First-principles data

When Pd₅AuSn₃ (space group #193) is calculated with DFT-HSE06, the density of states within about 0.4 eV of the Fermi level is 0.254 states/eV per atom, the shear modulus (Hill average) is 42.66 GPa, the Young's modulus (Hill average) is 116.7 GPa, the elastic constant C11 is 224.5 GPa, the elastic constant C12 is 121.5 GPa and the elastic constant C13 is 106.7 GPa.
We ran DFT-PBEsol on Cu3IrIn8 (space group Pm-3m) (at 1.5 GPa) (remark: doubtful) and found that its density of states within about 0.4 eV of the Fermi level is 0.405 states/eV per atom.
Experimentally, Ba2YFe3O8 (P4/mmm) has an ordered moment of 3.8 μB (for Fe, 10 K, neutron diffraction). When Ba₂YFe₃O₈ (space group #123) is calculated with DFT-PBEsol, the density of states within about 0.4 eV of the Fermi level is 0.413 states/eV per atom, the spin polarisation near the Fermi level is -54.55 % and the largest spin moment on one atom is 3.195 μB.
When Zr₃SnSe₂Te₆ (space group #10) is calculated with DFT (LDA), the density of states within about 0.4 eV of the Fermi level is 0.422 states/eV per atom.
We ran r2SCAN+D3(BJ) on Zr5S2Se4Te4 (space group P3m1) and found that its density of states within about 0.4 eV of the Fermi level is 0.227 states/eV per atom.
We ran DFT-PBEsol on Mg₄Rh₈Al₃Si (space group #221) (remark: doubtful) and found that its density of states within about 0.4 eV of the Fermi level is 0.264 states/eV per atom.
When TiNb3SSe7 (space group Pm) is calculated with rev-vdW-DF2 (remark: doubtful: a missing or small moment may come from starting with too little spin, or none), the density of states within about 0.4 eV of the Fermi level is 0.681 states/eV per atom, the spin polarisation near the Fermi level is 5.71 % and the largest spin moment on one atom is 0.309 μB.
When CoPt₄Ge₃ (space group #139) (in the CoPt₄Cu₃ lattice) is calculated with DFT-r2SCAN, the density of states within about 0.4 eV of the Fermi level is 0.589 states/eV per atom and the largest spin moment on one atom is 1.818 μB.
We ran DFT-PBEsol on ScTi₂Cr₃ (space group #123) ((001) biaxial strain, ε∥ = +3.6%, ε⊥ = 0) (remark: doubtful) and found that its density of states within about 0.4 eV of the Fermi level is 1.214 states/eV per atom, its largest spin moment on one atom is 2.713 μB, its energy relative to the unstrained cell is 29.19 meV/atom and its mean in-plane stress, positive in tension is 8.494 GPa.
We ran LAK on TaWN2 (space group P-3m1) and found that its density of states within about 0.4 eV of the Fermi level is 0.344 states/eV per atom.
We ran DFT-PBEsol on Fe₃AlSiGe (space group #99) and found that its density of states within about 0.4 eV of the Fermi level is 0.708 states/eV per atom and its energy relative to the P4/mmm order is -6.131 meV/atom.
We ran rev-vdW-DF2 on Hf8Ni4As3P (space group Cm) (+1.5% biaxial strain in the (001) plane) and found that its density of states within about 0.4 eV of the Fermi level is 0.680 states/eV per atom.
When U₃ReO₁₂ (space group #229) is calculated with DFT-PBEsol (remark: doubtful), the density of states within about 0.4 eV of the Fermi level is 0.897 states/eV per atom and the spin polarisation near the Fermi level is 13.66 %.
We ran DFT-PBEsol on Si₃C₂Sn (space group #156) (external pressure of 8 GPa) and found that its density of states within about 0.4 eV of the Fermi level is 0.169 states/eV per atom.
We ran vdW-DF2 on KVO2 (space group C2/m) (on the lattice of KCrO2) and found that its density of states within about 0.4 eV of the Fermi level is 0.697 states/eV per atom and its largest spin moment on one atom is 1.610 μB.
We ran MGGAC on Hf₂Zr₃Se₄Te₆ (space group #8) and found that its density of states within about 0.4 eV of the Fermi level is 0.154 states/eV per atom.
When MnCo3Al2 (space group P-3m1) (+3% uniaxial strain along [0001], other dimensions held) is calculated with AM05, the density of states within about 0.4 eV of the Fermi level is 0.687 states/eV per atom, the spin polarisation near the Fermi level is 49.19 % and the largest spin moment on one atom is 2.620 μB.
When GePb₈C₃ (space group #156) is calculated with r2SCAN+rVV10, the density of states within about 0.4 eV of the Fermi level is 0.407 states/eV per atom.
When PbSi₆C₃Ge₄ (space group #8) is calculated with DFT-r2SCAN, the density of states within about 0.4 eV of the Fermi level is 0.162 states/eV per atom.
When UPdSb₂ (space group #129) is calculated with BLYP, the density of states within about 0.4 eV of the Fermi level is 1.604 states/eV per atom and the largest spin moment on one atom is 1.901 μB.
We ran r2SCAN+SOC on Sn₂VMo₂S₁₀ (space group #164) and found that its density of states within about 0.4 eV of the Fermi level is 0.401 states/eV per atom, its largest spin moment on one atom is 1.383 μB and its largest orbital moment on one atom, in size is 0.025 μB.
When PtTeSe (space group P-3m1) is calculated with DFT-r2SCAN, the density of states within about 0.4 eV of the Fermi level is 0.325 states/eV per atom.
When HfZr5C3N3 (space group Cm) (-1.2% biaxial strain in the (001) plane) is calculated with LAK, the density of states within about 0.4 eV of the Fermi level is 0.264 states/eV per atom.
We ran BLYP on CaLa₃Au₂Si₂ (space group #1) and found that its density of states within about 0.4 eV of the Fermi level is 0.787 states/eV per atom.
When Zr₃PdSi₃ (space group #12) is calculated with DFT-PBEsol, the density of states within about 0.4 eV of the Fermi level is 0.452 states/eV per atom.
When Cu₂SiTe₃ (space group #8) (Cm ordering) is calculated with BEEF-vdW, the density of states within about 0.4 eV of the Fermi level is 0.344 states/eV per atom.
We ran r2SCAN+rVV10 on HfPt3Se5Te3 (space group P3m1) and found that its density of states within about 0.4 eV of the Fermi level is 0.289 states/eV per atom.
We ran HISS on NiPtTe10 (space group C2/m) (+2% biaxial strain in the (001) plane, other dimensions held) and found that its density of states within about 0.4 eV of the Fermi level is 0.284 states/eV per atom.
We ran v2-sregTM on Ti₄RuFe₃ (space group #139) (external pressure of 6 GPa) (remark: doubtful: the average over energy may be far from the value at the Fermi level itself, and can even change the other way) and found that its density of states within about 0.4 eV of the Fermi level is 0.338 states/eV per atom.
We ran LDA (VWN) on FeRhPd2 (space group P4/mmm) (spins parallel) and found that its density of states within about 0.4 eV of the Fermi level is 1.107 states/eV per atom, its spin polarisation near the Fermi level is -16.02 % and its largest spin moment on one atom is 3.131 μB.
We ran DFT-r2SCAN on In₄Sn₄Bi₃Sb (space group #215) (external pressure of 1.5 GPa) (remark: doubtful) and found that its density of states within about 0.4 eV of the Fermi level is 0.316 states/eV per atom.
When WVS₂Te₂ (space group #187) (nonmagnetic calculation) is calculated with DFT-PBEsol, the density of states within about 0.4 eV of the Fermi level is 0.727 states/eV per atom.